First-principles data

## the reaction Al(CH2CHCH2)* → Al* + CH2CHCH2* on Al/Co-terminated CoAl(110)
harmonic transition-state theory on RPBE//rev-vdW-DF2 results
200 °C forward rate constant, log10(k/s⁻¹): 3.8
300 °C forward rate constant, log10(k/s⁻¹): 5.5
400 °C forward rate constant, log10(k/s⁻¹): 6.8
log10 of the reverse rate coefficient in s⁻¹ per surface site at 300 °C, for unit coverages of the reacting species: 7.4